Simulation summary

HSE predicts that the magnesium–vacancy complex (Mg_Sc–V_O) in cubic Sc₂O₃ has an E_b ((Mg_Sc–V_O)¹⁺ formed from Mg_Sc¹⁻ + V_O²⁺, positive means attraction) of 0.98 eV, an E_b ((Mg_Sc–V_O)⁰ formed from Mg_Sc¹⁻ + V_O¹⁺, positive means attraction) of 0.50 eV and an E_b ((Mg_Sc–V_O)¹⁻ formed from Mg_Sc¹⁻ + V_O⁰, positive means attraction) of 0.06 eV. HSE predicts that the oxygen–vacancy complex (O_P–V_P) in InP (remark: the host may rearrange around O_P–v_P(0)) has an E_b ((O_P–V_P)⁰ formed from O_P¹⁺ + V_P¹⁻, positive means attraction) of 0.91 eV. r²SCAN gives C on O's site next to a vacancy of O in monoclinic HfO2 (P21/c) (remark: C_O–v_O(+6) may not be converged) an E_b ((C_O–V_O)⁶⁺ formed from C_O⁴⁺ + V_O²⁺, positive means attraction) of -0.59 eV. HSE predicts that the fluorine–zirconium complex (F_O–Zr_Si) in quartz (SiO₂) (P3₂21) has an E_b (Fermi energy at the valence band edge, positive means attraction) of 1.06 eV, an E_b (Fermi energy at mid-gap, positive means attraction) of 1.06 eV and an E_b (Fermi energy at the conduction band edge, positive means attraction) of 0.64 eV. HSE gives the silicon–vacancy complex (Si_Ga–V_Ga) in CuAu-I ordered InGaAs₂ (P-4m2) (an ordered alloy) (remark: Si_Ga–v_Ga can rearrange into a lower defect; v_Ga can rearrange into a lower defect) an E_b ((Si_Ga–V_Ga)¹⁻ formed from Si_Ga¹⁺ + V_Ga²⁻, positive means attraction) of 0.71 eV. HSE predicts that the nitrogen–vacancy complex (N_O–V_O) in monoclinic ZrO₂ (P2₁/c) has an E_b (Fermi energy at mid-gap, positive means attraction) of 0.80 eV, an E_b (Fermi energy at the conduction band edge, positive means attraction) of -0.10 eV and an E_b (neutral pair from neutral constituents, positive means attraction) of 2.98 eV. PBE0 predicts that the vacancy–hydrogen complex (V_Al–Hᵢ) in α-Al₂O₃ (remark: the host may rearrange around v_Al–H_i(+2); the host may rearrange around v_Al(+1); v_Al can rearrange into a lower defect) has an E_b ((V_Al–Hᵢ)²⁺ formed from V_Al¹⁺ + Hᵢ¹⁺, positive means attraction) of 1.46 eV. HSE predicts that the gallium–yttrium complex (Ga_Hf–Y_Hf) in HfZrO₄ (Pc) (an ordered alloy) has an E_b ((Ga_Hf–Y_Hf)¹⁻ formed from Ga_Hf⁰ + Y_Hf¹⁻, positive means attraction) of 0.17 eV and an E_b ((Ga_Hf–Y_Hf)²⁻ formed from Ga_Hf¹⁻ + Y_Hf¹⁻, positive means attraction) of -0.06 eV. HSE predicts that the nitrogen–vacancy complex (N_S–V_Mo) in 2H-MoS₂ (remark: the host may rearrange around N_S–v_Mo(-3); N_S–v_Mo(-3) may not be converged; N_S–v_Mo can rearrange into a lower defect) has an E_b ((N_S–V_Mo)³⁻ formed from N_S¹⁻ + V_Mo²⁻, positive means attraction) of -0.41 eV. PBE0 predicts that the magnesium–vacancy complex (Mg_Zn–V_O) in InGaZnO₄ (P2/m) (an ordered alloy) has an E_b ((Mg_Zn–V_O)²⁺ formed from Mg_Zn⁰ + V_O²⁺, positive means attraction) of -0.38 eV and an E_b ((Mg_Zn–V_O)⁰ formed from Mg_Zn⁰ + V_O⁰, positive means attraction) of -0.41 eV. PBE0 predicts that the chlorine–silicon complex (Cl_O–Si_Zn) in ZnO has an E_b ((Cl_O–Si_Zn)³⁺ formed from Cl_O¹⁺ + Si_Zn²⁺, positive means attraction) of -1.38 eV. HSE predicts that the fluorine–lanthanum complex (F_O–La_Hf) in zircon-type HfSiO₄ (remark: the host may rearrange around F_O–La_Hf(-2); the host may rearrange around F_O(-1)) has an E_b (Fermi energy at the conduction band edge, positive means attraction) of -0.03 eV. PBE0 predicts that an oxygen–silicon divacancy (V_O–V_Si) in sinoite (Si₂N₂O) (remark: the host may rearrange around v_Si(-2); v_Si can rearrange into a lower defect) has an E_b ((V_O–V_Si)²⁻ formed from V_O⁰ + V_Si²⁻, positive means attraction) of 2.98 eV. r²SCAN predicts that C on N's site next to S on N's site in wurtzite GaN (P63mc) has an E_b ((C_N–S_N)¹⁺ formed from C_N⁰ + S_N¹⁺, positive means attraction) of 0.17 eV and an E_b ((C_N–S_N)⁰ formed from C_N¹⁻ + S_N¹⁺, positive means attraction) of 0.47 eV. HSE predicts that a copper–oxygen divacancy (V_Cu–V_O) in cuprite (Cu₂O) has an E_b ((V_Cu–V_O)¹⁻ formed from V_Cu¹⁻ + V_O⁰, positive means attraction) of -0.28 eV. r²SCAN gives the tin–vacancy complex (Sn_Ga–V_Ga) in beta-Ga₂O₃ (remark: Sn_Ga–v_Ga(+2) can rearrange into a lower defect; the host may rearrange around Sn_Ga–v_Ga(+2); Sn_Ga–v_Ga can rearrange into a lower defect; v_Ga(+1) can rearrange into a lower defect; the host may rearrange around v_Ga(+1); v_Ga can rearrange into a lower defect) an E_b ((Sn_Ga–V_Ga)²⁺ formed from Sn_Ga¹⁺ + V_Ga¹⁺, positive means attraction) of 0.37 eV.